## BaPd2Ge2 (space group I4/mmm)
DFT (PBEsol) results
total magnetic moment per atom: 0.00 Bohr magnetons per atom

## orthorhombic VZn5 (space group No. 65)
DFT (r2SCAN) results
total magnetic moment per atom: 0.00 Bohr magnetons per atom

## monoclinic HfNbO3N (space group No. 4)
hybrid DFT (HSE06) results
remark: without LO-TO splitting
highest-frequency Γ mode without LO–TO splitting: 810 1/cm

## monoclinic Ti2PoO6(310) (space group No. 15)
DFT (r2SCAN) results
γ_surf: 0.69 J/m^2

## tetragonal ZnCoRhO4 (space group No. 91), temperature: 300
hybrid DFT (HSE06) results
phonon thermal conductivity in the direction of highest conductivity at 300 K from HSE06 Boltzmann transport calculations: 50.28 W/(m K)
orientation-averaged phonon thermal conductivity at 300 K excluding phonon-isotope scattering (BTE with the HSE06 hybrid functional): 51.05 W/(m K)
four-phonon scattering rate normalized to the total rate for heat-carrying phonons at 300 K (BTE at the HSE06 level): 3.7 %
phonon mean free path at 50% cumulative lattice thermal conductivity at 300 K (BTE, HSE06): 244.7 nm
lattice thermal conductivity κa at 300 K (Boltzmann transport, HSE06 hybrid functional): 48.96 W/(m K)
κL along b at 300 K (BTE, HSE06): 48.96 W/(m K)

## Be2BCON3 (space group P1)
hybrid DFT (HSE06) results
computed band-gap energy: 4.54 eV

## rhombohedral mercury titanate (space group No. 148)
hybrid DFT (HSE06) results
ΔHf: -1.97 eV atom⁻¹

## trigonal GaAsHBr (space group No. 156)
r²SCAN+rVV10 results
total magnetic moment per atom: 0.00 Bohr magnetons per atom